Compound	Space group	System	Method	Remark	Ionization potential (IP) [eV]	observed
CdGePAs	R3m	(11-20) surface plane, 10.2 Å film	PBEsol	-	4.85	-
copper gallium sulfide (CuGaS2)	P3m1	(11-20) surface plane, 3.7 Å film	LDA	-	5.82	-
AlSc2N3	C2/m	(001) surface plane, 11.8 Å film	r2SCAN	-	3.69	-
SiGe	P-6m2	(11-20) surface, 5.9 Å film, hydrogen-capped	r2SCAN	-	5.23	-
zinc-blende SnC	F-43m	(110) surface, 3.6 Å film, hydrogen-capped	HSE06@PBE	-	5.49	-
Al3Ga2ScN6	C2/m	(010) surface plane, 13.4 Å film	r2SCAN	-	5.08	-
AlIn2Sb3	I-4m2	(100) surface plane, 4.5 Å film	PBEsol+D3(BJ)	-	4.80	-
cubic RbBH4	F-43m	(001) surface, 7.0 Å film	PBE+D3	-	6.58	-
Pb3Cd2SeTe4	R-3m	(11-20) surface, 8.8 Å film	PBEsol	-	4.80	-
silica (SiO2)	I-4	(110) surface plane, 6.3 Å film	HSE06@PBE	-	9.55	SiO2 (amorphous): ionisation energy 9.4 eV
ordered WS0.5Se1.5	Pmn21	free-standing 2D crystal, 3 layers	LDA	doubtful	5.41	-
sodium bismuth sulfide (NaBiS2)	Fdd2	(010) surface plane, 5.8 Å film	HSE06@PBE	-	5.25	-
TiPI	P3m1	sheet, 1 layer	PBE	doubtful	4.69	-
monoclinic Ga2S3	Cc	(010) surface, 6.6 Å film	PBE	-	6.11	-
cesium dichloroiodide (CsICl2)	R-3m	(11-20) surface plane, 15.0 Å film	LDA	-	5.86	-
CuPt-ordered Ga0.5Al0.5As	R3m	(11-20) surface plane, 8.1 Å film	LDA	-	5.38	-
rock-salt lead sulfide	-	(001) surface plane, 9.0 Å film	WC	-	4.44	PbS (Fm-3m): ionisation energy 5 eV (photoemission threshold)
SnZnNa2O4	C2/m	(010) surface plane, 6.3 Å film	PBEsol	-	5.06	-
AlIn2As3	I-4m2	(100) surface plane, 4.2 Å film	HSEsol	-	5.66	-
ordered InSe0.5S0.5	P3m1	free-standing 2D crystal, 2 layers	r²SCAN+D3(BJ)	-	6.05	-
diamond (carbon)	-	(110) surface plane, 3.8 Å film, hydrogen-capped	PBEsol	-	3.88	-
rock-salt PbSe	Fm-3m	(001) surface, 15.2 Å film	HSE06@PBE	-	4.65	-
AlIn2As2Sb	P3m1	(11-20) surface plane, 4.3 Å film	PBE	-	5.15	-
zircon gadolinium vanadate	-	(110) surface plane, 7.7 Å film	LAK	-	7.74	-
Al2GaSb3	P3m1	(11-20) surface plane, 4.3 Å film	HSE06	-	5.41	-
WS3	P4/ncc	sheet, 3 layers	PBE+D3(BJ)	-	5.83	-
B3AlN4	P3m1	(11-20) surface plane, 6.7 Å film	HSE06@PBE	-	6.22	-
gallium antimonide (GaSb)	-	(10-10) thin film, about 8 Å thick, with As for the outermost Sb	PBE0@PBE	-	5.75	-
In6Te3SeS2	-	free-standing 2D crystal	PBE	doubtful	5.59	-
GaAl2In3P3As3	Cm	(010) surface plane, 6.1 Å film	r2SCAN	-	5.42	-
GeSnSSe	R3m	(11-20) surface plane, 4.0 Å film	HSE06@PBE	-	5.18	-
TiCdCl6	C2	free-standing 2D crystal, 2 layers	PBE+D3(BJ)	-	7.77	-